compound	space group	system	functional	remark	result
double perovskite Ca₂InO₆Ta	-	-	Meep, on r2SCAN+rVV10 with the gap of HSE06	-	flat-lens zone efficiency at λ = 633 nm 26.1 %
double perovskite Ba₂InO₆Ta	-	-	Meep, on r2SCAN with the gap of HSE06	-	flat-lens zone efficiency at λ = 633 nm 28.2 %
MgN₂Zr	I4₁/amd	gap: HSE06, wavelength: 633, pitch: 285, height: 316	an index that was given by hand	with an index that was given by hand	flat-lens zone efficiency at λ = 633 nm 72 %; real part of the film's complex refractive index at 633 nm 2.75; film extinction coefficient at 633 nm 0.00
Mg2Cd2TeSe3	C2	-	Meep, on r2SCAN+rVV10 with the gap of HSE06	-	flat-lens zone efficiency at λ = 633 nm 56.1 %
Bi₂GeTe₄	R3̄m	-	Meep, on r2SCAN+rVV10 with the gap of HSE06	-	flat-lens zone efficiency at λ = 633 nm 12.5 %
O₆Pb₂TiZr	P4mm	-	Meep, on r2SCAN with the gap of HSE06	-	flat-lens zone efficiency at λ = 633 nm 53.9 %
Li4TiO4	Cmcm	-	Meep, on r2SCAN with the gap of HSE06	-	flat-lens zone efficiency at λ = 633 nm 16.2 %
Cu2Ta4O11	C2/c	-	Meep, on r2SCAN with the gap of HSE06	-	flat-lens zone efficiency at λ = 633 nm 48.4 %
SiSe2	Fdd2	-	Meep, on r2SCAN with the gap of HSE06	-	flat-lens zone efficiency at λ = 633 nm 60.5 %
MgN₂Ti	R3̄m	gap: HSE06, wavelength: 633, pitch: 285, height: 316	an index that was given by hand	with an index that was given by hand	flat-lens zone efficiency at λ = 633 nm 80 %; real part of the film's complex refractive index at 633 nm 3.15; film extinction coefficient at 633 nm 0.00
beta-NaFeO2-type CdGeN₂	-	-	Meep, on r2SCAN with the gap of HSE06	-	flat-lens zone efficiency at λ = 633 nm 55.9 %
Mg₄Nb₂O₉	P3̄c1	-	Meep, on r2SCAN with the gap of HSE06	-	flat-lens zone efficiency at λ = 633 nm 25 %
10H-SZn	-	-	Meep, on r2SCAN with the gap of HSE06	-	flat-lens zone efficiency at λ = 633 nm 48.4 %
Mg₄Se₅Zn	Cmc2₁	-	Meep, on r2SCAN with the gap of HSE06	-	flat-lens zone efficiency at λ = 633 nm 39.7 %
AlGeRe	I4mm	-	Meep, on r2SCAN+rVV10 with the gap of HSE06	-	flat-lens zone efficiency at λ = 633 nm 16.9 %
InO₄P	Pnma	-	Meep, on r2SCAN with the gap of HSE06	-	flat-lens zone efficiency at λ = 633 nm 12.9 %